With r²SCAN, we obtain for thortveitite (scandium pyrosilicate) a MCIA on the silicon (001) substrate for mismatch up to 2% of 163 Å² and an in-plane strain for the best simple epitaxial match to the silicon (001) substrate of 17.9 %.
With r²SCAN, we obtain for rhombohedral Al1 Sb1 Te1 Zn1 (R3m, No. 160) a MCIA on the silicon (001) substrate for mismatch up to 2% of 74 Å² and an in-plane strain for the best simple epitaxial match to the silicon (001) substrate of 11.5 %.
Calculations on orthorhombic magnesium germanium nitride with r2SCAN+rVV10 yield a MCIA on the silicon (001) substrate for mismatch up to 2% of 177 Å² and an in-plane strain for the best simple epitaxial match to the silicon (001) substrate of 3.3 %.
With r²SCAN, we obtain for orthorhombic Bi1 O7 Y3 (Cmcm, No. 63) a MCIA on the silicon (001) substrate for mismatch up to 2% of 148 Å² and an in-plane strain for the best simple epitaxial match to the silicon (001) substrate of 2.4 %.